the aqueous hydrolysis of the germanium model compound Ge(GeH3)(OH)2-GeH3 at the Ge-Ge bond (direct pathway with no adduct intermediate, in pure water, 2 extra water molecules treated explicitly) was studied in LC-ωPBE-D3(BJ)/SMD//B3LYP-D4 (remark: this method missed its lab check; in ωB97M-V/SMD it lies below a neighboring minimum, so is no barrier from that side), where its G_rel of the 2nd TS (H transfer, 25 °C, reference: reactants at infinite separation) equals 136.3 kJ/mol. Within ωB97M-V/C-PCM//B3LYP-D4, the Si–N bond-breaking step in the wet etching of SiCN (modeled by the Si(CH3)2(NH2)-NHSiH3 cluster) by aqueous HF with HCl (associative mechanism, 3 additional explicit waters, preformed etchant complex at 1 mol/L) (remark: this method missed its lab check; in ωB97M-V/SMD it lies below a neighboring minimum, so is no barrier from that side) is found to have a G_rel of the 2nd TS (H transfer, 25 °C, reference: reactants at infinite separation) of -45.4 kJ/mol.